DFT results

Task: estimate the DFT (PBEsol) result for the (010) face of Co4PdNi in Amm2, orthorhombic (6.4 Å film).
Answer: work function 4.6 eV